First-principles data

Task: estimate the PBEsol result for Li2MgSiSe3S in P1.
Answer: formation energy per atom -1.0 eV/atom

Q: What does PBEsol give for NaSnGaF6 in P312?
A: The static dielectric constant is 15.

Q: What does r²SCAN give for Hf2Au3Li in P4mm (on the lattice of Hf2Au3Cu)?
A: The mean NN distance is 2.787 Å and the mean Li-site bond distance (CN = 10) is 2.832 Å.

Task: estimate the PBEsol result for HfCr2N in P4/nmm.
Answer: cell volume per atom 12 Å³/atom

Task: estimate the AM05 result for CdRh2O4 spinel (in the ZnRh2O4 lattice).
Answer: theoretical Eg (direct) 0.936 eV

Task: estimate the PBEsol result for GdRu2 in Fd-3m (remark: not the ground state).
Answer: average DOS within approximately ±0.2 eV of the Fermi level 1.254 states/eV per atom and largest local magnetic moment (spin contribution) 6.985 Bohr magnetons

Task: estimate the r²SCAN result for CdGaBiTe in R3m.
Answer: density ρ 6.412 g/cm^3, mean NN distance 2.743 Å, a 4.540 Å, c-axis lattice parameter 22.58 Å and mean Ga-site bond distance (CN = 4) 2.743 Å

Task: estimate the HSE06 result for BaCa2SrNb2O9 in P-3m1.
Answer: theoretical band gap Eg 4.6 eV